Compound  Space group  Functional  Calculated band gap [eV]
AgBa6Cu  P-31c  r2SCAN  0.00
sodalite-type tetracalcium trialuminate  -  DD-r2SCANH  7.65